Crystal, Symmetry, Case, Functional, Remark, Result
SrMg2I6, C2/m, -, SevenNet-l3i5+D3(BJ) (machine-learned potential), -, formation energy -1.6 eV/atom
Ti4HfGe3, I4/mcm, -, MVS, -, average DOS within approximately ±0.4 eV of the Fermi level 0.756 states/eV per atom
Mg14ZnGa, P-6m2, -, r2SCAN-L, -, average DOS within approximately ±0.4 eV of the Fermi level 0.364 states/eV per atom
americium oxybromide (AmOBr), -, "Y dopant on an Am site (YAm) in a sheet, Y doping level: 25%", DFT-PBEsol, doubtful, work function Φ 5.2 eV
KHSe3, P-1, "(001) surface, 6.3 Å film", DFT-r2SCAN, -, ionization potential (IP) 5.2 eV
FrAsH, C2/m, "(010) surface, 8.6 Å thick film", HSEsol, -, ionization potential (IP) 2.8 eV
AgS2, Pa-3, -, DFT-PBEsol, -, average DOS within approximately ±0.4 eV of the Fermi level 0.457 states/eV per atom
TiTaAlN, P-6m2, "neutral N vacancy, 32-atom cell", r2SCAN+SOC, -, average DOS within approximately ±0.4 eV of the Fermi level 0.415 states/eV per atom
CaIn6Ga, P4/mmm, "neutral Ca-on-Ga antisite defect (CaGa), 32 atoms per supercell", DFT-r2SCAN, -, average outward movement of the atoms coordinating the defect site 0.077 Å; maximum displacement of a host atom from its unrelaxed position 0.124 Å
CaYPd8B2, P-31m, "neutral missing Pd atom (VPd) (12-fold site), pure-element reservoirs, 36-atom supercell", DFT-HSE06, doubtful: it includes the strain energy of another functional's geometry, E_form 1.8 eV
SbS, P-3m1, "neutral Sb-on-S antisite (site 3 of 3), 36-atom cell", r2SCAN+D4, "doubtful: the moment doesn't fit the electron count, so bands are partly filled on this k-mesh", total magnetization of the cell 0.556 μB; largest on-site spin moment 0.032 μB
Nb4B2SnAs, P-6m2, "Ta dopant on a Nb site (TaNb) (site 1 of 2), 1 out of 16", DFT (LDA), -, average DOS within approximately ±0.4 eV of the Fermi level 0.361 states/eV per atom
Y2PdAg, P4/mmm, "(110) surface, 14.9 Å thick film", DFT-HSE06, doubtful, average DOS within approximately ±0.2 eV of the Fermi level 0.558 states/eV per atom
Ra2PdO3, Immm, -, DFT-r2SCAN, -, cell volume per atom 19 Å³ per atom
Ti2CoGa3, P63/mmc, -, DFT-r2SCAN, -, length of lattice vector a 5.041 Å; lattice parameter c 7.832 Å; mass density 7.011 g/cc; average nearest-neighbor distance 2.580 Å; shortest nearest-neighbor distance 2.450 Å
Li2AgTlCl6, R3, "Sn dopant on a Tl site (SnTl), 1 out of 4", DFT-HSE06, "doubtful: a missing or small moment may come from starting with too little spin, or none", substitutional energy -0.4 eV
iridium diselenide (IrSe2), Pnma, "Nb dopant on an Ir site (NbIr) (site 2 of 2), 1 out of 16", DFT-r2SCAN, -, length of lattice vector a 21.21 Å; unit-cell parameter b 3.753 Å; lattice parameter c 6.042 Å; average of the 6 shortest interatomic distances from the doping site 2.552 Å; volumetric strain based on volume per atom 1.096 %
SrPtZn, P4/nmm, "neutral Sr-on-Zn antisite, 24-atom cell", DFT-PBEsol, -, average DOS within approximately ±0.4 eV of the Fermi level 0.372 states/eV per atom
YCoSi, P4/nmm, -, PET-OMat-S (machine-learned potential), -, G_VRH 55.87 GPa; VRH Young's modulus 138.8 GPa; second-order elastic constant C11 182.8 GPa; second-order elastic constant C12 49.68 GPa; second-order elastic constant C13 67.21 GPa; second-order elastic constant C33 100.1 GPa
In2GaPSb2, I-4m2, "(100) surface, 6.6 Å film", DFT-r2SCAN, -, average nearest-neighbor distance 2.624 Å; distance between the top and bottom atomic planes of the slab 5.091 Å; shortest nearest-neighbor distance 2.551 Å
Ni3Ga2Al, P-3m1, "Si substituting for Ga, 1 in 12", r2SCAN-L, -, average DOS within approximately ±0.4 eV of the Fermi level 0.422 states/eV per atom
Sc4Zr, C2/m, "Hf dopant on a Sc site (HfSc), 1 out of 24", DFT-r2SCAN, -, average DOS within approximately ±0.4 eV of the Fermi level 1.449 states/eV per atom
Ti2Fe3Sb2, R3m, "(11-20) surface, 10.4 Å thick film", DFT-HSE06, -, EA 3.8 eV
V2CAs2, R-3m, "2D sheet, 1 ML", DFT (LDA), -, work function Φ 5.3 eV